Computed values

We ran DFT-PBEsol on Al1 As7 In6 (space group I-4m2, No. 119) (under uniaxial strain of -1.5% in the [110] direction) and found that its volume is 27.2 Å³/atom.
When NiSi2 (space group Fm-3m) (+2.25% shear strain between [001] and [110]) is calculated with SevenNet-l3i5 (machine-learned potential) (remark: without LO-TO splitting), the top optical phonon is 275 cm-1.
We ran PBE+U on Cr1 Cs1 F5 (space group Pmc2_1, No. 26) and found that its volume is 18.6 Å³/atom.
We ran DFT-PBEsol on As1 Ti1 (space group P6_3/mmc, No. 194) (under uniaxial strain of -1% in the [1-100] direction) and found that its density of states within about 0.2 eV of the Fermi level is 0.457 states/eV per atom.
When Cd1 Pb1 S2 (space group R-3m, No. 166) is calculated with revPBE, the volume is 24.5 Å³/atom.
When Cd3ZnSe4 (space group Pm) (at 2 GPa) is calculated with DFT-PBEsol, the lowest optical phonon at the zone centre (negative if imaginary) is 27.62 cm⁻¹.
We ran revPBE on Cl1 Cs1 I2 Sn1 (space group Pmmm, No. 47) and found that its volume is 46.9 Å³/atom.
When Cu2PBr (space group P-6m2) (at 2 GPa) is calculated with optB88-vdW, the density of states within about 0.4 eV of the Fermi level is 0.356 states/eV per atom.